With r²SCAN + spin-orbit coupling, we obtain for electrons in Ca4MgSi2N6 (Fddd) a Seebeck coefficient at 600 K (doping 1e+18 per cm³) of -624 μV/K, a Seebeck coefficient at 600 K (doping 1e+19 per cm³) of -428 μV/K, a Seebeck coefficient at 600 K (doping 1e+20 per cm³) of -246 μV/K and a Seebeck coefficient at 600 K (doping 1e+21 per cm³) of -95 μV/K.

With HSE06 + spin-orbit coupling, we obtain for electron carriers in Ag1 Ga1 Se3 Zn1 (#8) a Seebeck coefficient at 600 K (doping 1e+18 per cm³) of -323 μV/K, a Seebeck coefficient at 600 K (doping 1e+19 per cm³) of -146 μV/K and a Seebeck coefficient at 600 K (doping 1e+20 per cm³) of -47 μV/K.

With r²SCAN + spin-orbit coupling, we obtain for electron carriers in Ba3 S8 Ta2 (#10) (remark: The undoped crystal's own electrons and holes change the coefficient by 10 μV/K or more up to 10¹⁸ per cm³ at 900 K, and the second set's often at heavier doping and lower temperature too. Those values hang on the gap, and on giving electrons and holes the same relaxation time. r2SCAN usually makes a gap too narrow. HSE06 gives these bands a gap of 1.36 eV) a Seebeck coefficient at 600 K (doping 1e+18 per cm³) of -505 μV/K, a Seebeck coefficient at 600 K (doping 1e+19 per cm³) of -310 μV/K, a Seebeck coefficient at 600 K (doping 1e+20 per cm³) of -134 μV/K and a Seebeck coefficient at 600 K (doping 1e+21 per cm³) of -18 μV/K.

With r²SCAN + spin-orbit coupling, we obtain for electrons in Y2MgPtO6 (P21/c) a Seebeck coefficient at 600 K (doping 1e+18 per cm³) of -771 μV/K, a Seebeck coefficient at 600 K (doping 1e+19 per cm³) of -573 μV/K, a Seebeck coefficient at 600 K (doping 1e+20 per cm³) of -375 μV/K and a Seebeck coefficient at 600 K (doping 1e+21 per cm³) of -183 μV/K.

With HSE06 + spin-orbit coupling, we obtain for hole carriers in In1 O3 Sc1 (#62) a Seebeck coefficient at 600 K (doping 1e+18 per cm³) of 679 μV/K, a Seebeck coefficient at 600 K (doping 1e+19 per cm³) of 481 μV/K, a Seebeck coefficient at 600 K (doping 1e+20 per cm³) of 287 μV/K and a Seebeck coefficient at 600 K (doping 1e+21 per cm³) of 124 μV/K.

Calculations on electron carriers in orthorhombic dysprosium aluminate with r²SCAN + spin-orbit coupling yield a Seebeck coefficient at 600 K (doping 1e+18 per cm³) of -690 μV/K, a Seebeck coefficient at 600 K (doping 1e+19 per cm³) of -492 μV/K, a Seebeck coefficient at 600 K (doping 1e+20 per cm³) of -295 μV/K and a Seebeck coefficient at 600 K (doping 1e+21 per cm³) of -118 μV/K.

With HSE06 + spin-orbit coupling, we obtain for electron carriers in Ag1 Cd1 In1 Se3 (#8) a Seebeck coefficient at 600 K (doping 1e+18 per cm³) of -293 μV/K and a Seebeck coefficient at 600 K (doping 1e+19 per cm³) of -126 μV/K.

Calculations on holes in LaB3O6 (C2/c) with HSE06 + spin-orbit coupling yield a Seebeck coefficient at 600 K (doping 1e+18 per cm³) of 784 μV/K, a Seebeck coefficient at 600 K (doping 1e+19 per cm³) of 586 μV/K, a Seebeck coefficient at 600 K (doping 1e+20 per cm³) of 387 μV/K and a Seebeck coefficient at 600 K (doping 1e+21 per cm³) of 188 μV/K.